{"compound": "monoclinic CuSnO2", "space_group": "Pm, No. 6", "method": "DFT-r2SCAN", "DOS within ~0.2 eV of EF [states/eV per atom]": 0.261, "mean Fermi speed [10⁵ m/s]": 3.994}
{"compound": "CoPd", "space_group": "P63/mmc", "method": "DFT-PBEsol", "E_f [eV/atom]": 0.11}
{"compound": "MoReSe4", "space_group": "P-6m2", "method": "DFT (LDA)", "cell volume per atom [Å^3/atom]": 19.4}
{"compound": "rhombohedral YAlO3", "space_group": "R-3c, No. 167", "method": "DFT-PBE", "lowest Γ-point phonon frequency excluding acoustic modes (imaginary reported as negative) [1/cm]": 44.66}
{"compound": "SrAu2", "space_group": "P6/mmm", "system": "-0.5% biaxial strain in the (0001) plane", "method": "DFT-r2SCAN", "lowest Γ-point phonon frequency excluding acoustic modes (imaginary reported as negative) [1/cm]": 48.28}
{"compound": "Lu2MnS4 thiospinel", "method": "DFT-PBEsol", "maximum site-projected spin moment [Bohr magnetons]": 4.218}
{"compound": "L12 FeCu3", "method": "optB88-vdW", "remark": "not the ground state", "cell volume per atom [Å^3/atom]": 12.1}
{"compound": "orthorhombic Ba2SrTi3O9", "space_group": "Cmmm, No. 65", "system": "-3.6% uniaxial deformation along [010], cell otherwise fixed", "method": "MACE-MPA-0+D3(BJ) (machine-learned potential)", "strain energy per atom [meV atom⁻¹]": 18.30, "uniaxial stress σ (positive in tension) [GPa]": -13.42}
{"compound": "rhombohedral ScY3O6", "space_group": "R3, No. 146", "system": "at the lattice parameters of ScIn3O6", "method": "DFT (LDA)", "calculated minimum vertical band gap [eV]": 4.793}
{"compound": "tetragonal Re2MoO9", "space_group": "P4/mmm, No. 123", "system": "biaxial ε∥ = +4.5%, (110) plane", "method": "PET-OMat-S (machine-learned potential)", "cell volume per atom [Å^3/atom]": 14.5}
{"compound": "cubic ordered Mg0.75Zn0.25O", "space_group": "Pm-3m, No. 221", "method": "PBE+D3", "energy per atom referenced to the Pmmm structure [meV atom⁻¹]": -0.59}
{"compound": "In4TeSe2S", "space_group": "P3m1", "system": "-2.4% uniaxial strain along [1-100]", "method": "PBE+D3(BJ)", "cell parameter a [Å]": 4.007, "c [Å]": 16.74, "ρ [g/cm³]": 5.459, "avg. NN distance rNN [Å]": 2.667, "distance from sulfur to the closest atom in its first coordination shell [Å]": 2.567, "maximum distance from S to its first-shell neighbors [Å]": 2.585}
{"compound": "monoclinic CoNiSi4", "space_group": "C2/m, No. 12", "method": "DFT-PBEsol", "DOS within ~0.4 eV of EF [states/eV per atom]": 0.200}
{"compound": "sinoite (Si2N2O)", "system": "biaxial ε∥ = +3%, (001) plane", "method": "GLLB-SC", "calculated electronic band gap [eV]": 7.45}
{"compound": "rhombohedral ordered In0.4Ga0.6N", "space_group": "R3m, No. 160", "system": "biaxial ε∥ = -1%, (0001) plane", "method": "DFT-PBEsol", "cell parameter a [Å]": 3.280, "c [Å]": 41.19, "ρ [g/cm³]": 6.606, "avg. NN distance rNN [Å]": 1.986, "distance from indium to the closest atom in its first coordination shell [Å]": 2.088, "maximum distance from In to its first-shell neighbors [Å]": 2.165}
{"compound": "rhombohedral PtCoOSe", "space_group": "R3m, No. 160", "system": "-3% [11-20] uniaxial strain", "method": "DFT-PBE", "avg. transverse strain εT [%]": 0.919}